Calculated properties

crystal	system	functional	remark	⁶⁷Zn C_Q magnitude averaged over all sites [MHz]	site-averaged magnitude of the ⁶⁷Zn NMR quadrupolar coupling C_Q (19 sites with 4 O in the first coordination shell) [MHz]	site-averaged magnitude of the ⁶⁷Zn NMR quadrupolar coupling C_Q (4 sites with 5 O in the first coordination shell) [MHz]
amorphous InGaZnO4	24 Zn atoms, melt-quench model no. 8, without defects	HSE06 on r²SCAN geometries	such values missed their lab check; a learned potential made the glass	24.6	23.5	22.3